First-principles data

tetragonal Ba2SnO4(001)/cubic AlP(110) interface
functional: r2SCAN+rVV10
work of separation per unit area: 0.644 J/m2
shortest distance across the interface: 1.70 angstrom
dipole-induced potential shift at the interface: -2.26 eV

hexagonal Dy(0001)/hexagonal La(0001) interface
functional: r2SCAN+rVV10
work of separation per unit area: 1.93 J/m2
shortest distance across the interface: 3.28 angstrom
work function of the film minus that of the substrate: 0.0143 eV

hexagonal Hf(0001)/monoclinic TaAs2(20-1) interface
functional: r2SCAN+rVV10
work of separation per unit area: 4.08 J/m2
shortest distance across the interface: 2.59 angstrom
work function of the film minus that of the substrate: -0.539 eV

TiO2(112) (I4_1/amd)/cubic SiGe(110) interface, lattice match 2
functional: r2SCAN+rVV10
work of separation per unit area: 1.44 J/m2
shortest distance across the interface: 1.67 angstrom
dipole-induced potential shift at the interface: 0.137 eV

InSe(0001) (P6_3/mmc)/orthorhombic BaSiO3(001) interface
functional: r2SCAN+rVV10
work of separation per unit area: 0.280 J/m2
shortest distance across the interface: 3.20 angstrom
dipole-induced potential shift at the interface: 0.439 eV

ferroelectric orthorhombic HfO2(110)/monoclinic Cu2GeS3(010) interface
functional: r2SCAN+rVV10
work of separation per unit area: 1.41 J/m2
shortest distance across the interface: 1.84 angstrom
dipole-induced potential shift at the interface: -1.74 eV

tetragonal Sn(101)/hexagonal Zr(10-11) interface, lattice match 3
functional: r2SCAN+rVV10
work of separation per unit area: 3.10 J/m2
shortest distance across the interface: 2.98 angstrom
work function of the film minus that of the substrate: 0.275 eV

rhombohedral KNdTe2(10-14)/cubic GaN(110) interface
functional: r2SCAN+rVV10
work of separation per unit area: 1.17 J/m2
shortest distance across the interface: 2.58 angstrom
dipole-induced potential shift at the interface: -0.587 eV

monoclinic Ba3P14(010)/tetragonal CuInS2(110) interface
functional: r2SCAN+rVV10
work of separation per unit area: 0.541 J/m2
shortest distance across the interface: 2.11 angstrom
dipole-induced potential shift at the interface: -1.02 eV

tetragonal CuGaSe2(101)/cubic BeS(110) interface
functional: r2SCAN+rVV10
work of separation per unit area: 0.226 J/m2
shortest distance across the interface: 2.21 angstrom
dipole-induced potential shift at the interface: -0.00611 eV

C2/c SrGeO3(10-1) on Pnma YCuS2(100)
functional: r2SCAN+rVV10
work of separation per unit area: 0.957 J/m2
shortest distance across the interface: 2.15 angstrom
dipole-induced potential shift at the interface: -1.03 eV

Pb(111) deposited on YOF(0001)
functional: r2SCAN+rVV10
remark: this method failed a lab check: a work of adhesion's change between two substrates
interface separation energy: 0.320 J/m2
Wad (capped at 2γ_metal): 0.324 J/m2
contact angle (CA): 108 deg

post-perovskite CaPtO3(110)/cubic BaSnO3(110) interface
functional: r2SCAN+rVV10
work of separation per unit area: 2.48 J/m2
shortest distance across the interface: 1.95 angstrom
dipole-induced potential shift at the interface: 0.214 eV

orthorhombic BaPbO3(001)/cubic InP(110) interface
functional: r2SCAN+rVV10
work of separation per unit area: 2.40 J/m2
shortest distance across the interface: 1.59 angstrom
dipole-induced potential shift at the interface: 0.859 eV

tetragonal Ga2Te5(121)/delafossite CuCrO2(01-12) interface
functional: r2SCAN+rVV10
work of separation per unit area: 0.650 J/m2
shortest distance across the interface: 2.04 angstrom
dipole-induced potential shift at the interface: 0.566 eV

P63/mmc SrAgP(10-10) on Fd-3m Si(110), fit 3
functional: r2SCAN+rVV10
work of separation per unit area: 1.41 J/m2
shortest distance across the interface: 2.26 angstrom
dipole-induced potential shift at the interface: -1.66 eV

cubic BaO(100)/cubic Ba2MgWO6(100) interface
functional: r2SCAN+rVV10
work of separation per unit area: 2.84 J/m2
shortest distance across the interface: 1.97 angstrom
dipole-induced potential shift at the interface: -2.25 eV

trigonal AgScSe2(10-14)/orthorhombic SrNb6O16(010) interface
functional: r2SCAN+rVV10
work of separation per unit area: 0.946 J/m2
shortest distance across the interface: 1.99 angstrom
dipole-induced potential shift at the interface: -0.243 eV

CsCl-type HoHg(111)/monoclinic CaGa4O7(20-1) interface
functional: r2SCAN+rVV10
remark: this method failed a lab check: work of separation
work of separation per unit area: 3.05 J/m2

tetragonal TaAs(103)/rhombohedral Pd20Te7(11-20) interface
functional: r2SCAN+rVV10
work of separation per unit area: 1.95 J/m2
shortest distance across the interface: 2.45 angstrom
work function of the film minus that of the substrate: -0.0608 eV

fcc Rh(110)/hexagonal BN(0001) interface
functional: r2SCAN+rVV10
remark: this method failed a lab check: work of separation
work of separation per unit area: 0.993 J/m2

cubic LaSb(100)/cubic TiC(100) interface
functional: r2SCAN+rVV10
work of separation per unit area: 1.11 J/m2
shortest distance across the interface: 2.25 angstrom
work function of the film minus that of the substrate: -0.695 eV

Fm-3m Al(100) on Cmcm TaB(010), fit 2
functional: r2SCAN+rVV10
work of separation per unit area: 4.43 J/m2
shortest distance across the interface: 2.51 angstrom
work function of the film minus that of the substrate: 0.00324 eV

cubic Ir(110)/cubic GaP(110) interface
functional: r2SCAN+rVV10
remark: this method failed a lab check: work of separation
work of separation per unit area: 3.79 J/m2